Computed values

Task: estimate the DFT-r2SCAN result for Al3Sc4N7 [R-3m] (R-3m order with 14% unlike pairs).
Answer: ΔEf -1.81 eV per atom